DFT results

Within r2SCAN meta-GGA, Al substituting for Co at the Σ9 (221)[1-10] symmetric tilt grain boundary in fluorite CoSi2 (substituting on the most open Co site, one solute atom per 1.27 nm²) (remark: not checked against measurements) is found to have a solute binding energy relative to a substitutional site in bulk CoSi2, negative if bound of -0.81 eV.